| crystal | symmetry | case | method | remark | result | lab value |
|---|---|---|---|---|---|---|
| NaLa2Zr3 | P-3m1, no. 164 | - | r2SCAN | - | atomic volume 28.7 Å³ per atom | - |
| Ba7Al12O25 | R3m, no. 160 | - | HSE06 | - | atomic volume 18.8 Å³ per atom | - |
| AgPd7S8 | P2/m, no. 10 | - | r2SCAN | - | shear modulus μ 31 GPa; Young modulus 87 GPa | - |
| Tl2AlF5 | P4/mmm | - | DD-RSH-CAM with spin-orbit coupling | - | computed DD-RSH-CAM direct–fundamental gap difference Eg,dir − Eg 0.13 eV | - |
| Sr6Ni3O11 | Immm, no. 71 | - | r2SCAN | - | D_calc 5.49 g/cm^3; energy relative to competing phases 15 meV/atom; energy of cohesion 5.08 eV per atom; density of states at the Fermi energy 0.16 per eV per atom | - |
| HfTi2Hg2C2 | R-3m, no. 166 | - | r2SCAN | - | B0 132 GPa | - |
| Ti8OsSi15O48 | P1, no. 1 | (100) facet | r2SCAN | may be polar | surface energy σ 0.68 J/m2 | - |
| K2MoO4 | Fd-3m, no. 227 | - | r²SCAN+U+rVV10 | - | B0 49 GPa | - |
| YCoAl | Pnma | - | r2SCAN | - | maximum local magnetic moment 0.95 Bohr magnetons; saturation magnetization 0.00 T; abs((N_↑ − N_↓)/(N_↑ + N_↓)) at EF 0.00 %; FM stabilisation energy against the most favourable competing order -25 meV per magnetic atom | - |
| Zn2Ge2AsP3 | C2, no. 5 | - | NEVPT2 | - | Co²⁺ ⁴A_2 → ⁴T_1(F) transition energy 1.14 eV; d–d excitation energy to the ⁴T_1(P) state of Co(II) 2.50 eV | - |
| Na6(BO4)(BO3) | Pc | (110) surface | r2SCAN | - | surface energy σ 0.52 J/m2 | - |
| orthorhombic-I HfO2 | Pbca, no. 61 | ion: O, by: vacancy, directions: 3 | HSE06 (on a learned potential's structures, which DFT didn't relax again where its forces were small, with any size correction from that potential's own relaxations, and in HSE06's lattice) | - | O vacancy migration barrier for 3D diffusion (HSE06) 0.62 eV | - |
| ZnWN2 | P63/mmc | - | HSE06 | - | computed bandgap 1.22 eV | - |
| YCu3Ti4O12 | Im-3, no. 204 | - | r2SCAN | - | B0 230 GPa | - |
| Fe2Si | P-3m1, no. 164 | (0001) facet, slab: large | the study of adsorption in BEEF-vdW (on RPBE's structures) | - | BEEF-vdW error estimate for E_ads(H) 0.08 eV; BEEF-vdW error estimate for E_ads(Cl) 0.13 eV; BEEF-vdW error estimate for the adsorption energy of hydrogen relative to that of chlorine 0.14 eV | - |
| antiferrodistortive SrTiO3 | - | (310) facet | r2SCAN | - | surface energy σ 1.23 J/m2 | - |
| FeTaO4 | P2/c | - | HSE06 | - | computed bandgap 3.65 eV | - |
| KHf2N3 | P-3m1, no. 164 | - | HSE06 | - | computed minimum direct energy gap 3.54 eV; computed band gap including spin-orbit coupling 2.69 eV | - |
| Cu3MoAsSe3 | Pma2, no. 28 | - | DD-r²SCANH with spin-orbit coupling | - | lowest direct band-to-band transition energy minus band gap in DD-r2SCANH 0.07 eV | - |
| CaYGaGeO6 | P21 | (11-1) surface | r²SCAN+rVV10 | - | surface energy σ 1.68 J/m2 | - |
| Sr5Ir4As4Br2F4 | I4/mmm, no. 139 | (001) facet | r²SCAN+rVV10 | - | surface energy σ 0.20 J/m2 | - |
| Hf2Al4C5 | R-3m, no. 166 | - | r2SCAN | - | formation enthalpy -0.53 eV per atom | - |
| Ni2Ga3 | P-3m1 | - | r2SCAN | - | average formation energy E_f for a vacancy set 1.29 eV | - |
| wadsleyite (Mg2SiO4) | Imma, no. 74 | - | r2SCAN | - | computed minimum direct energy gap 5.59 eV | Mg2SiO4 (forsterite, Pnma): optical gap 7.5 eV (single crystal, onset of absorption, possibly excitonic, band gap may be higher, optical transmission) |